| compound | symmetry | theory | states at Fermi level with spin-orbit coupling [per eV per atom] | cohesive energy with spin-orbit coupling [eV/atom] |
|---|---|---|---|---|
| Cu2IrCl8 | #2 | r2SCAN+rVV10 | 0.40 | 3.04 |